crystal	space group	system	method	remark	magnetic moment [μB/atom]
Co₂Fe₂Mn	Imm2	-	GGA-PBEsol	doubtful	0.66
Pt₃Fe₃TaSc	P-4m2	-	DFT-LDA	-	0.71
NiBrI	R3m	+2% (0001) biaxial strain	DFT-LDA	-	0.00
Mn3Ir3Sn2	P4mm	-	GGA-PBEsol	-	1.05
Mn₂Au₂OF₆	Fd-3m	-	PBE+U	-	0.73
VHfN₂	P4/mmm	using the HfNbN₂ cell parameters	r2SCAN meta-GGA	-	0.57
V₂NaF₇	Cmmm	-	PBE+U	-	0.00
FeSc₅Sb₉	P4/n	-	GGA-PBE	-	0.00
NiCoRu	P2₁/m	+1.5% (100) biaxial strain	vdW-DF2	-	0.55
NbTiO₄	I-4m2	under uniaxial strain of +1.6% in the [110] direction	DFT-LDA	-	0.00
FeNi₂Cs₅O₆	I-42d	-	PBE+U	-	0.07
Pt₄NiCo₂Ir	P4/mmm	-	DFT-LDA	-	0.52
L12-ordered Pd₃Ni	-	-	GGA-PBEsol	doubtful	0.34
In₂MnO₄	Fd-3m	-	PBE+U	-	0.00
Fe₂BiLaO₆	R3	(0001)-layered antiferromagnetic order	r2SCAN meta-GGA	-	0.00
TiFe₂O₅	Cmcm	-	r2SCAN meta-GGA	-	0.00